Calculated properties

Formula & Case & Method & Remark & Initial-state O 1s binding-energy shift (relative to its element's mean in the defect-free film) [eV] & Initial-state O 1s binding-energy shift (relative to the same atom without the defect) [eV] \\
\hline
a-InGaZnO$_4$ at a low density of 4.75 g/cm³ & O atom (bonded to 3 In; 3.77 Å from the defect) at interstitial H (charge -1; as a hydroxyl; nearest metals Zn at 2.6 Å, In at 2.8 Å, In at 2.8 Å, Zn at 2.9 Å and Zn at 3.1 Å) & DFT-r2SCAN & not checked against measurements; a learned potential made the glass; it may ionize in a larger cell; metals trap two of the electrons, and in HSE06 such forms are almost never as stable as charge +1; without the cell's charged background, about 0.2 eV higher per unit of positive charge; with the core hole its sign may differ & 0.04 & -0.02 \\